formula	space group	system	measured	method	remark	result
CuH3NCl	I213	neutral N vacancy, 48-atom cell, from the pure elements	-	PBEsol+D3(BJ)	doubtful: it includes the strain energy of another functional's geometry	formation energy 4.39 eV
Ba3In4Ge2	#12	-	-	PET-OMat-S (machine-learned potential)	-	formation energy -0.47 eV/atom
(010) W4B3 surface	#12	7.7 Å film	-	HSE06 hybrid DFT	-	work function 4.68 eV
BaLa2Te4	Cmcm	Sb substituting for Te (next to 2 Ba and 2 La), 1 in 16	-	DFT (PBEsol)	-	substitution energy 2.25 eV
(0001) hcp tin surface	#194	10.7 Å film	-	MS0	-	density of states within about 0.2 eV of the Fermi level 0.597 states/eV per atom
W3MoS7Se	#6	neutral native Se interstitial, 24-atom cell	-	mBEEF	doubtful: the cells may differ in a second way, such as a distortion that only some of them made, so their differences needn't come from the stated change	calculated widest gap near the Fermi level 0.520 eV; calculated gap between filled and empty levels 0.520 eV
calcium titanate-type magnesium aluminate	-	C at the O position (next to 3 Al), 4.17% C	-	HSE06 hybrid DFT	-	calculated widest gap near the Fermi level 2.403 eV; calculated gap between filled and empty levels 2.403 eV; net spin moment of the cell 2 μB; largest spin moment on one atom 1.065 μB
(010) HfNb2P surface	#63	14.7 Å film	-	r2SCAN meta-GGA	-	work function 3.75 eV
(001) Ba2Se3 surface	#2	13.0 Å film	-	GAM	-	electron affinity 2.58 eV
CrPd4	I4/m	(001) surface, 5.8 Å film	-	HSEsol	not the ground state	work function 4.84 eV
AgSe2O5	#2	neutral interstitial Cu, 32-atom cell	-	rVV10	-	largest shift of a host atom 2.399 Å
(010) TbSeO3Cl surface	#62	3.5 Å film	-	r2SCAN meta-GGA	-	ionization energy 5.67 eV
K3ZrTa2O9	#164	-	-	HISS	-	density of states within about 0.4 eV of the Fermi level 0.340 states/eV per atom
Ag2GaS3	#9	P at the S position (site 3 of 3), 1 in 24	-	r2SCAN+D4	-	density of states within about 0.4 eV of the Fermi level 0.517 states/eV per atom
Sc8Si4CN	#65	-	-	MS-PBEl	-	density of states within about 0.4 eV of the Fermi level 0.524 states/eV per atom
Ag2CO3	P21/m	Ga substituting for Ag, 1 in 12	undoped Ag2CO3 (monoclinic, P21/m): band gap 2.5 eV	r2SCAN0	-	calculated widest gap near the Fermi level 3.203 eV; calculated gap between filled and empty levels 3.203 eV